r2SCAN predicts that cubic Mn3InO4 [P-43m, No. 215] has a net magnetic moment μ of 0.0 Bohr magnetons per atom.
r2SCAN0 predicts that Cs2SrCl4 [I4/mmm] has a net magnetic moment μ of 0.0 Bohr magnetons per atom.
r2SCAN predicts that Nb2NiOs5 [P4/mmm] has a net magnetic moment μ of 0.0 Bohr magnetons per atom.
r2SCAN+U gives orthorhombic Ba5Mn2O9 [Imm2, No. 44] a net magnetic moment μ of 0.0 Bohr magnetons per atom.
r2SCAN0 gives cubic sodium hexafluorotantalate (NaTaF6) [Fm-3m, No. 225] a net magnetic moment μ of 0.0 Bohr magnetons per atom.
PBE predicts that tetragonal La5Au2Sn [I4/mcm, No. 140] has a net magnetic moment μ of 0.1 Bohr magnetons per atom.
r2SCAN gives rhombohedral K7CuF9 [R3m, No. 160] a net magnetic moment μ of 0.0 Bohr magnetons per atom.
r2SCAN predicts that orthorhombic BeB7 [Ima2, No. 46] has a net magnetic moment μ of 0.0 Bohr magnetons per atom.
r2SCAN+U gives hexagonal ferric orthophosphate (FePO4) [P6422, No. 181] a net magnetic moment μ of 0.0 Bohr magnetons per atom.
PBE gives monoclinic manganese disulphide (MnS2) [P21/c, No. 14] a net magnetic moment μ of 0.0 Bohr magnetons per atom.
r2SCAN predicts that tetragonal KAu4Ga4 [I422, No. 97] has a net magnetic moment μ of 0.0 Bohr magnetons per atom.
r2SCAN+rVV10 gives tetragonal Zr3O4TeS [P4/nmm, No. 129] a net magnetic moment μ of 0.0 Bohr magnetons per atom.